First-principles data

[LAK] Ta₂NbN₃ in P6̄m2: density of states within about 0.2 eV of the Fermi level = 0.030 states/eV per atom
[PBEsol] MnCoB₂ in I4̄m2: density of states within about 0.2 eV of the Fermi level = 0.622 states/eV per atom, spin polarisation near the Fermi level = 35.27 %, largest spin moment on one atom = 1.420 μB